{"compound": "transition state of the gas-phase reaction Si(CH3)2(N(CH3)2)2 + SiH3NHSiH3 → Si(CH3)2(N(CH3)2)(N(SiH3)2) + HN(CH3)2", "system": "singlet path; second reactant: a molecular model of an imide bridge; surface modeled: silicon nitride", "method": "ωB97X-D3(BJ)", "Si-N distance (breaking bond) [Å]": 1.95, "Si-N Mayer bond order (breaking bond)": 0.69, "H-N distance (breaking bond) [Å]": 1.89, "H-N Mayer bond order (breaking bond)": 0.07, "Si-N distance (forming bond) [Å]": 2.28, "Si-N Mayer bond order (forming bond)": 0.43}
{"compound": "TaNCl/ε-TaN(10-11) (N-terminated surface)", "method": "rev-vdW-DF2", "remark": "this method missed its lab check", "formation energy (against Ta(s), HCl(g), NH3(g) and H2(g)) [eV]": -3.05}
{"compound": "gaseous Te(SiMe3)Cl", "system": "name: chloro(trimethylsilyl)tellurium", "method": "ωB97X-D3(BJ)", "Te-Si distance [Å]": 2.493, "Te-Cl distance [Å]": 2.345, "Cl-Te-Si angle [degrees]": 92}
{"compound": "F-43m 3C-SiC with 0.926% Te occupancy of the Si site (4.5×10²⁰ cm⁻³)", "system": "periodic array of neutral dopants, at the undoped r2SCAN lattice, no spin-orbit coupling", "method": "LAK on r2SCAN geometries", "remark": "not checked against measurements", "Fermi level above the conduction band edge (undoped host with as many electrons in jellium) [eV]": 0.457}
{"compound": "free-standing ZrO2 slab (parent phase: tetragonal P42/nmc, orientation: (110), cation layers: 6)", "system": "indexed on a 3.6 × 3.6 × 5.2 Å cell, with 1 H2O taken up on each face per 26 Å² cell", "method": "r2SCAN+rVV10", "remark": "not checked against measurements; it may have no barrier to the lower form; sensitive to the arrangement of H; only metastable", "mean bond length of O bound to 2 cations (at the face with the higher vacuum level) [Å]": 2.02, "mean Bader charge of O bound to 2 cations (at the face with the higher vacuum level) [e]": -1.25, "mean bond length of O bound to 3 cations (at the face with the higher vacuum level) [Å]": 2.16, "mean Bader charge of O bound to 3 cations (at the face with the higher vacuum level) [e]": -1.36, "mean bond length of OH bound to 2 cations (at the face with the higher vacuum level) [Å]": 2.19, "mean Bader charge of OH bound to 2 cations (at the face with the higher vacuum level) [e]": -0.69}
{"compound": "C(0001) (graphite)", "system": "one impact of a neutral 5 eV Ar atom, incident at 45° from the normal, on a line that passes 1.42 Å from C at the top and 0.43 Å from C at the top, slab at 0 K", "method": "r2SCAN molecular dynamics", "remark": "not checked against measurements; the total energy wasn't well conserved; one trajectory, not a mean", "kinetic energy of the reflected Ar [eV]": 2.69, "share of its energy that the reflected Ar keeps [%]": 53.8}
{"compound": "free-standing (010) slab of polar orthorhombic (Pca21) HfO2 with 6 cation layers", "system": "polar axis c, with 1 HCl taken up on each face per 26 Å² cell", "method": "r2SCAN+rVV10", "remark": "not checked against measurements", "mean bond length of Cl bound to 1 cation (at the surface) [Å]": 2.44, "mean Bader charge of Cl bound to 1 cation (at the surface) [e]": -0.67, "mean bond length of O bound to 2 cations (at the surface) [Å]": 1.97, "mean Bader charge of O bound to 2 cations (at the surface) [e]": -1.21, "mean bond length of O bound to 4 cations (at the surface) [Å]": 2.19, "mean Bader charge of O bound to 4 cations (at the surface) [e]": -1.35}
{"compound": "rutile TiO2 supercell (8 formula units) with 1 Al substituting for Ti and 1 F for O", "system": "lowest arrangement found, (110) film at -2% biaxial strain, space group Cm", "method": "r2SCAN+rVV10", "remark": "not checked against measurements", "share of O in the valence band edge": 0.96, "share of Ti in the conduction band edge": 0.92, "share of O in the conduction band edge": 0.08}
{"compound": "Nb2O5 in non-crystalline form", "system": "reaction Nb-O + H2O → Nb-OH + H-O of one molecule with one Nb-O bond, at one 1.86 Å bond picked for a low transition state and for a low product, with the attacked Nb bonded to 5 O, and the leaving O to 2 Nb at an angle of 110° to the bond", "method": "r2SCAN+rVV10", "remark": "barely checked against measurements; a learned potential made the glass; other bonds change too; probably about 0.2 eV too low, to judge by coupled cluster on molecules; the search is unsure in glasses with a metal; the attacked bond doesn't fully break; counted from a lower form of the glass", "transition-state energy (relative to the free gas and the empty glass) [eV]": -0.42}
{"compound": "Si-doped rutile TiO2 (1 Si replacing Ti in 8 formula units)", "system": "(110) film at -2% biaxial strain, space group C2/m, the ideal rutile cell's axes a ≤ b, single domain at 0 K and fixed strain", "method": "r2SCAN+rVV10 with PBEsol's Born charges and ε∞", "remark": "this method missed its lab check; for one orientation of the dopants; undoped rutile TiO2 comes out much too soft", "permittivity between fields of ±1 MV/cm (normal to the film)": 66.3, "polarization induced by 1 MV/cm (normal to the film) [μC/cm²]": 5.78, "energy density stored at 1 MV/cm (normal to the film) [J/cm³]": 2.88}
{"compound": "gas-phase dissociation ZnF(acac)⁺ → ZnF + acac⁺ (rearranged)", "system": "acac: acetylacetonato", "method": "ωB97M-V//ωB97X-D3(BJ)", "remark": "not checked against measurements", "dissociation energy at 0 K [eV]": 3.54}
{"compound": "tetragonal P42/nmc HfO2 co-doped with Ta on 12.5% of cation sites and N on 6.25% of anion sites", "system": "stress-free, one quasi-random Hf28Ta4O60N4 cell", "method": "r2SCAN+rVV10", "remark": "the tetragonal cell is distorted, and is tetragonal only on average", "effective coordination number of Ta": 5.7, "mean bond length of Ta [Å]": 2.015, "effective coordination number of Hf": 6.5, "mean bond length of Hf [Å]": 2.131, "effective coordination number of O": 3.2, "mean bond length of O [Å]": 2.118}
{"compound": "AlNbRu2", "space_group": "Fm-3m, cubic", "method": "r2SCAN + Boltzmann transport with electron-phonon scattering", "remark": "this method missed its lab check; its Fermi surface is small, so slight doping could change this greatly; it has a gap, or nearly one, in some functional, so may be no metal", "phonon-limited resistivity at 295 K [μΩ cm]": 48.9, "electron mean free path at 295 K, as ρλ over the phonon-limited resistivity [nm]": 45.5}
{"compound": "ThCr2Si2-type Ir2Si2Y", "system": "r2SCAN structure", "method": "r2SCAN + Boltzmann transport with a constant mean free path", "remark": "this method missed its lab check", "ordinary weak-field Hall coefficient at 295 K (negative if electron-like) (field along a) [×10⁻¹⁰ m³/C]": 4.10, "ordinary weak-field Hall coefficient at 295 K (negative if electron-like) (field along c) [×10⁻¹⁰ m³/C]": 2.79, "ordinary weak-field Hall coefficient at 295 K (negative if electron-like) (averaged over directions) [×10⁻¹⁰ m³/C]": 3.67}
{"compound": "C14 Laves phase Cu3Mg2Si", "system": "r2SCAN structure", "method": "HSE06 + Boltzmann transport with a constant mean free path", "remark": "the same calculation in r2SCAN missed its lab check; so anisotropic that a polycrystal's value can lie far from the mean", "ordinary weak-field Hall coefficient at 295 K (negative if electron-like) (field along a) [×10⁻¹⁰ m³/C]": 1.33, "ordinary weak-field Hall coefficient at 295 K (negative if electron-like) (field along c) [×10⁻¹⁰ m³/C]": 1.33, "ordinary weak-field Hall coefficient at 295 K (negative if electron-like) (averaged over directions) [×10⁻¹⁰ m³/C]": 1.33}
{"compound": "(0001) surface of β-Si3N4 terminated by OH (6.0 nm⁻²) and NH (6.0 nm⁻²)", "system": "etch step (*N)SiF3 + HF(g) + NH3(g) → *NH + NH3(g) + SiF4(g) (HF breaking the last Si-N back bond, with NH3 as the proton's relay; once the site has reacted with 2 HF), 1.50 nm² cell", "method": "transition-state theory on HSE06-D3(BJ)//r2SCAN+rVV10 with a ωB97M-V cluster correction", "remark": "r2SCAN+rVV10 missed its lab check on barriers; a lower adsorbed state, with the proton already passed, may exist; a proton is already shared or passed in the adsorbed state; the surface is metastable, as it has a lower form", "log10 of the rate constant of crossing the barrier in s⁻¹ (from the adsorbed state, 25 °C)": -8.4, "log10 of the rate constant of crossing the barrier in s⁻¹ (from the adsorbed state, 250 °C)": 0.5, "log10 of the rate constant of crossing the barrier in s⁻¹ (from the adsorbed state, 600 °C)": 5.3}
{"compound": "Ni(CH3N(CH3)CH2C(CH3)O)* → Ni* + CH3N(CH3)CH2C(CH3)O* on Ni(111)", "method": "rev-vdW-DF2", "remark": "this method missed its lab check; close to its periodic image, so may depend on the cell's size", "activation barrier from the adsorbed reactant [eV]": 0.68}
{"compound": "Σ53 (6-41)[11-2] symmetric tilt grain boundary in bcc Mo", "method": "r2SCAN meta-GGA", "remark": "this method missed its lab check", "grain boundary energy [J/m²]": 2.188, "excess volume per area [Å]": 0.27}
{"compound": "gas-phase dissociative electron attachment e⁻ + 1-C6H12 → CH3CH2CHCH2CHCH2⁻ + H", "system": "parent molecule: 1-hexene", "method": "B2GP-PLYP-D3(BJ)//ωB97X-D3(BJ)", "remark": "not checked against measurements", "thermochemical threshold energy at 0 K [eV]": 4.02}
{"compound": "gaseous GeClI", "system": "name: chloroiodogermylene", "method": "ωB97M-V//ωB97X-D3(BJ)", "ground-state spin multiplicity": 1}
{"compound": "YF3(010)", "system": "reaction Y(OCH3)* + 2 F* → Y vacancy + YF2(OCH3)(g) at a top Y atom (originally bonded to 8 F), 1.66 nm² cell", "method": "rev-vdW-DF2//r2SCAN+rVV10", "remark": "not checked against measurements", "desorption energy of the etch product [eV]": 5.64}
{"compound": "polar Pca2₁ phase of ZrO2 with 18.8 cat.% Fe and compensating vacancies on 4.69% of O sites", "system": "stress-free, one quasi-random Zr26Fe6O61 cell, uniform polarization reversal with oxygen crossing the cation planes, through Pbcm", "method": "HSE06 on r2SCAN+rVV10 geometries", "computed band gap (at the transition state) [eV]": 3.33}
{"compound": "molybdenite (MoS2)", "space_group": "P63/mmc, hexagonal", "system": "Co incorporated on the Mo sublattice", "method": "DD-RSH-CAM", "remark": "this method missed its lab check on levels", "zero phonon line (hole capture at charge -2) [eV]": 0.90, "relaxation energy (hole capture at charge -2) [eV]": 0.03, "emission peak if radiative (hole capture at charge -2) [eV]": 0.87, "emission width at 300 K (hole capture at charge -2) [eV]": 0.10}
{"compound": "w-AlN", "system": "Ge incorporated on the Al sublattice, in the growth that favours it most, with chemical potentials relative to the elements of 0 eV for Ge and -2.23 eV for Al", "method": "r2SCAN with HSE06 band edges", "remark": "not checked against measurements", "formation energy with Fermi level at valence band top (charge +1) [eV]": -1.99, "formation energy with Fermi level at valence band top (charge -1) [eV]": 7.54, "formation energy with Fermi level at valence band top (charge -2) [eV]": 13.48, "formation energy with Fermi level in mid gap [eV]": 0.80}